DFT-r2SCAN run on β-molybdenum disilicide (space group No. 180), strained +1.8% in shear between [1-100] and [0001] finished: ⟨dNN⟩ = 2.546 Å, minimum first-shell distance around Si = 2.537 Å, distance from Si to its farthest first-shell neighbor = 2.678 Å
DFT-r2SCAN run on orthorhombic Sr₂CoO₃ (space group No. 71), keeping the Ca₂CoO₃ lattice finished: ⟨dNN⟩ = 2.034 Å, mean distance between the strontium site and the 7 closest atoms = 2.446 Å
DFT-r2SCAN run on monoclinic Sr₆S₅ (space group No. 12), keeping the Ca₆S₅ lattice finished: ⟨dNN⟩ = 2.840 Å, mean distance between the strontium site and the 5 closest atoms = 2.854 Å
DFT-r2SCAN run on tetragonal MgPt₂In (space group No. 123), keeping the MgNi₂In lattice finished: ⟨dNN⟩ = 2.655 Å, mean distance between the platinum site and the 8 closest atoms = 2.655 Å
DFT-r2SCAN run on tetragonal PbTiO3 (space group P4mm), +0.75% shear strain between [001] and [100] finished: ⟨dNN⟩ = 1.980 Å, minimum first-shell distance around Pb = 2.472 Å, distance from Pb to its farthest first-shell neighbor = 2.826 Å
DFT-r2SCAN run on tetragonal TiNbMoSi (space group No. 99), keeping the TiNbMoGa lattice finished: ⟨dNN⟩ = 2.749 Å, mean distance between the silicon site and the 14 closest atoms = 2.936 Å
DFT-PBEsol run on tetragonal Ag₂Ru₅ (space group No. 139), keeping the Ag₂Cu₅ lattice finished: ⟨dNN⟩ = 2.547 Å, mean first-shell distance ⟨R⟩ for the Ru site = 2.670 Å
DFT-r2SCAN run on tetragonal AuGaTe₂ (space group No. 122), keeping the AgGaTe₂ lattice finished: ⟨dNN⟩ = 2.694 Å, mean distance between the gold site and the 4 closest atoms = 2.752 Å
DFT-r2SCAN run on MgLa2Al (space group Fm-3m), on the lattice of MgY2Al finished: ⟨dNN⟩ = 3.189 Å, mean distance between the lanthanum site and the 8 closest atoms = 3.189 Å
r²SCAN+D3(BJ) run on triclinic Y₂Cl₂I₃Br (space group No. 1), keeping the Sc₂Cl₂I₃Br lattice finished: ⟨dNN⟩ = 2.772 Å, mean distance between the yttrium site and the 6 closest atoms = 2.828 Å
DFT-r2SCAN run on tetragonal Cu₂CdCl₄ (space group No. 111), keeping the Cu₂ZnCl₄ lattice finished: ⟨dNN⟩ = 2.318 Å, mean distance between the cadmium site and the 4 closest atoms = 2.459 Å
DFT-r2SCAN run on Hf2TaNbGe2 (space group Immm), +4.5% shear strain between [001] and [010] finished: ⟨dNN⟩ = 2.747 Å, minimum first-shell distance around Ta = 2.724 Å, distance from Ta to its farthest first-shell neighbor = 2.775 Å
DFT-r2SCAN run on rhombohedral Ga₄AlAs₃Sb₂ (space group No. 160), (10-10)-plane biaxial strain: +2.4%, cell clamped out of plane finished: ⟨dNN⟩ = 2.539 Å, minimum first-shell distance around Sb = 2.613 Å, distance from Sb to its farthest first-shell neighbor = 2.715 Å
DFT-r2SCAN run on monoclinic Sc₄HfTiIr₆ (space group No. 12), (100)-plane biaxial strain: +1%, cell clamped out of plane finished: ⟨dNN⟩ = 2.759 Å, minimum first-shell distance around Sc = 2.770 Å, distance from Sc to its farthest first-shell neighbor = 3.441 Å
DFT-PBEsol run on cubic Dy₂CuAu (space group No. 225), strained +4.5% in shear between [110] and [001] finished: ⟨dNN⟩ = 2.960 Å, minimum first-shell distance around Au = 2.971 Å, distance from Au to its farthest first-shell neighbor = 3.085 Å
DFT-r2SCAN run on cubic copper thiophosphate (space group No. 215), keeping the Cu₃PSe₄ lattice finished: ⟨dNN⟩ = 2.274 Å, mean distance between the sulfur site and the 4 closest atoms = 2.375 Å
DFT-r2SCAN run on tetragonal BaZn₂SiSn (space group No. 107), keeping the BaZn₂AlSn lattice finished: ⟨dNN⟩ = 2.847 Å, mean distance between the silicon site and the 5 closest atoms = 2.674 Å
r²SCAN+rVV10 run on WSe2 (space group R3m), on the lattice of WS2 finished: ⟨dNN⟩ = 2.496 Å, mean distance between the selenium site and the 3 closest atoms = 2.496 Å
DFT-HSE06 run on Hg3Zn4Se7 (space group R3), on the lattice of Cd3Zn4Se7 finished: ⟨dNN⟩ = 2.506 Å, mean distance between the mercury site and the 4 closest atoms = 2.655 Å
DFT-r2SCAN run on Cs3TeO4F (space group P-43m), +3% biaxial strain in the (111) plane, other dimensions held finished: ⟨dNN⟩ = 2.392 Å, distance from F to its farthest first-shell neighbor = 3.207 Å
DFT-r2SCAN run on rhombohedral SrAu₃ (space group No. 166), keeping the SrZn₃ lattice finished: ⟨dNN⟩ = 2.779 Å, mean distance between the gold site and the 6 closest atoms = 2.815 Å
rVV10 run on Sn2PbGeSe8 (space group P2/m), +4.5% shear strain between [100] and [010] finished: ⟨dNN⟩ = 2.791 Å, minimum first-shell distance around Sn = 2.778 Å, distance from Sn to its farthest first-shell neighbor = 2.890 Å
DFT-r2SCAN run on trigonal In₂Al₄N₅P (space group No. 156), keeping the Ga₂Al₄N₅P lattice finished: ⟨dNN⟩ = 1.891 Å, mean first-shell distance ⟨R⟩ for the In site = 2.053 Å
DFT-HSE06 run on trigonal CsAgHfF₆ (space group No. 149), strained +4.5% in shear between [1-100] and [11-20] finished: ⟨dNN⟩ = 2.176 Å, minimum first-shell distance around Ag = 2.493 Å, distance from Ag to its farthest first-shell neighbor = 2.527 Å